DFT results

## Fe3 Ge1 Te2 (space group #194), freestanding sheet, number of layers: 1
TM results
net magnetic moment μ: 1.08 μB per atom

## Fe1 Mn2 S4 (space group #8)
DFT-r2SCAN results
remark: doubtful: the average over energy may be far from the value at the Fermi level itself, and can even change the other way
average DOS within approximately ±0.4 eV of the Fermi level: 0.459 states/eV per atom

## Hf4 Ni7 Pd1 Sn4 (space group #215)
rev-vdW-DF2 results
remark: doubtful: it includes the strain energy of another functional's geometry
mixing enthalpy with respect to Fm-3m HfPd2Sn and Fm-3m HfNi2Sn: 10.62 meV atom⁻¹

## Ag1 Au2 Pd5 (space group #55), neutral Pd-site vacancy (V_Pd) (site 2 of 3), supercell size: 32 atoms
DFT-PBEsol results
average DOS within approximately ±0.4 eV of the Fermi level: 1.113 states/eV per atom

## ZrPdSb (space group Pnma), (001) surface, 7.9 Å film
mBEEF results
computed bandgap: 0.00 eV

## Ba2AuAs (space group Fm-3m)
DFT-PBEsol results
volume: 30.1 Å³ per atom

## Ag3 Hf2 Ni1(110) slab (space group #99), 7.2-Å-thick slab
AM05 results
workfunction: 3.99 eV

## Pd5AuIn4 (space group P4/mmm), neutral Au vacancy, 40-atom cell, from the pure elements
PET-OMat-S (machine-learned potential) results
formation energy: 0.93 eV

## ScNi2Al2 (space group P4/nmm), (100) surface, 7.6 Å film
vdW-DF-cx results
remark: doubtful: it includes the strain energy of another functional's geometry
E_surf: 1.80 J/m^2

## Ca2 In3(100) slab (space group #43), 10.8-Å-thick slab
MACE-MPA-0 (machine-learned potential) results
E_surf: 0.62 J/m^2

## Sc4Ni3PtSe14 (space group R-3m)
DFT (LDA) results
remark: doubtful: it includes the strain energy of another functional's geometry
formation enthalpy: -0.85 eV atom⁻¹

## ordered Mg2PdGa0.5Al0.5(11-20) slab (space group #187), 4.4-Å-thick slab
DFT-HSE06 results
remark: doubtful: it includes the strain energy of another functional's geometry
E_surf: 1.10 J/m^2

## MgCr3Fe2O8 (space group R3m)
DFT-r2SCAN results
a-axis lattice constant: 5.918 Å
cell length c: 14.45 Å

## Ca2 Mn1 O6 W1 (space group #14), neutral O interstitial (O_i), supercell size: 40 atoms
r2SCAN+rVV10 results
remark: not the ground state
total spin magnetic moment of the cell: 18 μB
highest spin magnetic moment among all atomic sites: 4.323 μB

## H3 K1 O2 (space group #14), neutral O-site vacancy (V_O) (6-fold site), pure-element reservoirs, 24-atom supercell
DFT-PBEsol results
formation energy: 4.07 eV

## Nb1 Ti1 V4 (space group #216), Ta-on-Nb substitution (Ta_Nb), substituted fraction x = 1/4
PET-OMat-S (machine-learned potential) results
substitution energy: -0.13 eV

## Zn4Hg4TeSSe6 (space group Pm)
DFT-HSE06 results
hole eff. mass (directional harmonic avg.): 0.173 m_e
mixing enthalpy with respect to R3m Zn2Hg2SSe3 and R3m Zn2Hg2TeSe3: 1.050 meV atom⁻¹

## zircon-type LuVO4, Na-on-Lu substitution (Na_Lu), substituted fraction x = 1/6
DFT-PBEsol results
computed largest eigenvalue gap in the neighborhood of the Fermi level: 2.877 eV
computed highest occupied to lowest unoccupied eigenvalue gap: 0.000 eV
experiment: undoped LuVO4 (I41/amd): band gap 3.8 eV (single crystal)

## Mg5 Mn1 Pt6(001) slab (space group #71), 12.4-Å-thick slab
PBEsol+DMFT results
computed bandgap: 0.00 eV

## Sr4Cu2O4BrClI2 (space group Amm2)
BEEF-vdW results
average DOS within approximately ±0.4 eV of the Fermi level: 0.185 states/eV per atom

## Al2 Mo1 Rh3 (space group #123), Fe-on-Rh substitution (Fe_Rh) (13-fold site), substituted fraction x = 1/12
DFT-PBEsol results
substitution energy: 0.73 eV

## Ni6 Ta1 Zn1 (space group #123)
MS-PBEl results
average DOS within approximately ±0.4 eV of the Fermi level: 0.721 states/eV per atom

## Mg2 Rh3 Si1 (space group #65), neutral Mg-site vacancy (V_Mg) (next to 4 Mg, 8 Rh and 2 Si), supercell size: 36 atoms
DFT-HSE06 results
average DOS within approximately ±0.4 eV of the Fermi level: 0.242 states/eV per atom

## Au2 Ca1 Si2, slab cut parallel to the (100) plane, approx. thickness 11 Å, Ag instead of the outermost Au
DFT-HSE06 results
workfunction: 4.27 eV

## ordered ZnGeTe0.5Se0.5 (space group #6)
WC results
average DOS within approximately ±0.4 eV of the Fermi level: 0.364 states/eV per atom
mixing enthalpy with respect to P3m1 ZnGeTe and P3m1 ZnGeSe: 9.258 meV atom⁻¹

## VTe4 (space group P4/mcc), (100) surface, 19.1 Å film
HISS+SOC results
computed bandgap: 0.00 eV

## B4 La3 (space group #71)
DFT-PBEsol results
average DOS within approximately ±0.4 eV of the Fermi level: 0.698 states/eV per atom

## GaAlP2 (space group C2), In substituting for Ga (site 3 of 3), 1 in 9
DFT-PBEsol results
substitution energy: 0.52 eV

## Ge1 S2 Se4 Sn2 (space group #12), freestanding sheet, N = 2 layers
r2SCAN+D3(BJ) results
ionization potential: 6.23 eV

## Ca1 Ge1 O3(001) slab (space group #15), 10.7-Å-thick slab
DFT-PBEsol results
ionization potential: 5.85 eV

## Ag1 Ba1 Sb1 Se3(010) slab (space group #11), 10.6-Å-thick slab
DFT-PBEsol results
average nearest-neighbor distance ⟨d_NN⟩: 2.698 Å
geometric slab thickness excluding atomic radii: 8.940 Å
minimum interatomic distance: 2.540 Å

## ordered HfZr0.5Ti0.5O (space group #12)
DFT-HSE06 results
remark: doubtful: it includes the strain energy of another functional's geometry
formation enthalpy: -1.82 eV atom⁻¹